Computed values

MACE-MPA-0 (machine-learned potential) run on SnPbBi2O4Cl2 (space group Amm2, #38) finished: elastic Debye temperature = 183.1 K
rev-vdW-DF2 run on Pt3Mg2In (space group P4/mmm, #123) (remark: doubtful: it includes the strain energy of another functional's geometry) finished: formation energy = -0.70 eV per atom
HISS run on PbZnSeTe, sheet, two layers, parallel, Se over Zn finished: theoretical smallest direct gap = 1.925 eV
HSE06 run on YbPt2As2 (space group Fmmm, #69) finished: density of states within about 0.4 eV of the Fermi level = 0.373 states/eV per atom
PBEsol run on BaNi3 (space group R-3m, #166) finished: lattice constant a = 4.063 Å, lattice constant c = 15.66 Å, density = 6.975 g/cm³, mean distance to the nearest neighbour = 2.478 Å, mean distance from Ba to its 2 nearest neighbours = 2.841 Å
HSE06 run on ordered Zr2Se0.5S0.5 (space group C2/m, #12) finished: formation energy = -1.14 eV per atom
r²SCAN run on TaPdPtNi (space group P4/nmm, #129), (1,1) superlattice finished: density = 15.60 g/cm³, mean distance to the nearest neighbour = 2.713 Å, lattice constant a = 3.837 Å, lattice constant c = 7.822 Å, mean distance from Pt to its 12 nearest neighbours = 2.727 Å, mean distance from Pd to its 12 nearest neighbours = 2.734 Å
r²SCAN run on GeSe2 (space group I-42d, #122) finished: volume = 28.1 Å³ per atom